First-principles data

Within DFT-r2SCAN, Sr3MgRe2N6 (P-3m1) is found to have a nearest neighbours (Re–N) of 1.78 Å, a nearest neighbours (Mg–N) of 2.21 Å and a nearest neighbours (Sr–N) of 2.62 Å.